Computed values

amorphous InGaZnO4, O atom (bonded to 2 In and 2 Zn at 1.96 to 2.30 Å), defect-free quenched configuration #4 / LAK on r²SCAN geometries (remark: such values missed their lab check; a learned potential made the glass) / nuclear quadrupole coupling constant C_Q of ¹⁷O -2.96 MHz
NHNH(ads) on O-precovered Ru(0001) with an O areal density of 11.8 × 10^14 cm⁻², 1.02 nm² surface supercell / rev-vdW-DF2 (remark: this method missed its lab check on clean surfaces) / energy of adsorption (negative = exothermic) -1.43 eV / ΔΔE_ads vs. clean surface (positive = weaker binding) 1.19 eV